When Mo on Si's site in 4H-SiC (P63mc) (in its lowest form at each charge) is calculated with HSE06 (remark: not checked against measurements), the algebraically smallest eigenvalue of Pij, the elastic dipole tensor, in the +1 charge state with EF at the valence-band edge (positive if the crystal expands) is 2.2 eV, the elastic dipole tensor, middle principal component, q = +1, EF at VBM, positive if the defect expands the lattice is 10.2 eV and the largest principal elastic dipole component, q = +1, Fermi level referenced to and set at the VBM (positive sign for lattice dilation) is 12.8 eV. We ran DD-r2SCAN on the Ti-F pair (Ti(Hf)–F(O)) in monoclinic HfO2 (P2_1/c) (ground-state structure at each charge state q) (remark: not checked against measurements) and found that its algebraically smallest eigenvalue of Pij, the elastic dipole tensor, in the +1 charge state with EF at the valence-band edge (positive if the crystal expands) is -12.5 eV, its elastic dipole tensor, middle principal component, q = +1, EF at VBM, positive if the defect expands the lattice is -5.8 eV and its largest principal elastic dipole component, q = +1, Fermi level referenced to and set at the VBM (positive sign for lattice dilation) is -4.2 eV. We ran HSE06 on the O-Zn pair (O(i)–Zn(Si)) in Si (ground-state structure at each charge state q) and found that its lowest eigenvalue of the elastic dipole tensor in charge state 0 (positive for lattice expansion) is -10.9 eV, its second-largest principal component of the elastic dipole tensor for charge state 0 (positive if the defect expands the lattice) is 11.1 eV and its highest principal component of the elastic dipole tensor, P_max (charge state 0, positive for expansion of the host) is 12.1 eV. When the N-N pair (N(i)–N(i)) in AlN (ground-state structure at each charge state q) is calculated with DD-r2SCAN (remark: not checked against measurements), the algebraically smallest eigenvalue of Pij, the elastic dipole tensor, in the +2 charge state with EF at the valence-band edge (positive if the crystal expands) is 16.3 eV, the elastic dipole tensor, middle principal component, q = +2, EF at VBM, positive if the defect expands the lattice is 24.4 eV and the largest principal elastic dipole component, q = +2, Fermi level referenced to and set at the VBM (positive sign for lattice dilation) is 34.5 eV. When C on Ge's site next to interstitial O in diamond-cubic Ge (Fd-3m) (in its lowest form at each charge) is calculated with r2SCAN, the lowest eigenvalue of the elastic dipole tensor in charge state 0 (positive for lattice expansion) is -10.1 eV, the second-largest principal component of the elastic dipole tensor for charge state 0 (positive if the defect expands the lattice) is -9.6 eV and the highest principal component of the elastic dipole tensor, P_max (charge state 0, positive for expansion of the host) is 0.8 eV. We ran HSE06 on the H-Si pair (H(i)–Si(N)) in beta-Si3N4 (P6_3/m) (ground-state structure at each charge state q) (remark: the pair may not be bound; not checked against measurements) and found that its algebraically smallest eigenvalue of Pij, the elastic dipole tensor, in the -2 charge state with EF at the valence-band edge (positive if the crystal expands) is -0.1 eV, its elastic dipole tensor, middle principal component, q = -2, EF at VBM, positive if the defect expands the lattice is 29.1 eV and its largest principal elastic dipole component, q = -2, Fermi level referenced to and set at the VBM (positive sign for lattice dilation) is 30.3 eV. When interstitial Au in wurtzite GaN (P63mc) (in the lowest form on its migration path) is calculated with r2SCAN (remark: not checked against measurements), the algebraically smallest eigenvalue of Pij, the elastic dipole tensor, in the +1 charge state with EF at the valence-band edge (positive if the crystal expands) is 23.6 eV, the elastic dipole tensor, middle principal component, q = +1, EF at VBM, positive if the defect expands the lattice is 26.8 eV and the largest principal elastic dipole component, q = +1, Fermi level referenced to and set at the VBM (positive sign for lattice dilation) is 36.6 eV. We ran DD-r2SCAN on the Cu-C pair (Cu(i)–C(Si)) in alpha-quartz SiO2 (P3_221) (ground-state structure at each charge state q) (remark: the supercell may bias an open shell's anisotropy; not checked against measurements) and found that its lowest eigenvalue of the elastic dipole tensor in charge state 0 (positive for lattice expansion) is -3.9 eV, its second-largest principal component of the elastic dipole tensor for charge state 0 (positive if the defect expands the lattice) is 8.1 eV and its highest principal component of the elastic dipole tensor, P_max (charge state 0, positive for expansion of the host) is 12.8 eV.